Simulation summary

1. wurtzite AlN [P63mc], Si on Al's site next to Y on Al's site, charge 0, spin 1/2, about C1 symmetry, nucleus: Al with 4 N at 1.86 to 1.96 Å, 2.97 Å from the atom with the most spin: r2SCAN on HSE06 geometries (remark: the isotropic part lacks core polarization) isotropic ²⁷Al HFCC 8.75 MHz, ²⁷Al anisotropic hyperfine constant b (A∥ = a + 2b) 6.88 MHz
2. α-Al2O3, (F_O + Hf_Al) complex, charge -1, spin 1/2, about C1 symmetry, nucleus: Al with 5 O at 1.89 to 2.05 Å, 3.05 Å from the atom with the most spin: DD-PBE0 on HSE06 geometries (remark: the isotropic part lacks core polarization) isotropic ²⁷Al HFCC -103 MHz, ²⁷Al anisotropic hyperfine constant b (A∥ = a + 2b) -3.10 MHz